Computed values

Compound & Symmetry & System & Theory & Ionization potential (IP) [eV] \\
\hline
MgZn2WN4 & I-42m & (100) surface, 4.7 Å film & DFT (r2SCAN) & 5.52 \\
CaPS3 & - & neutral Ca vacancy in a sheet, 40-atom cell & PBEsol+D3 & 6.74 \\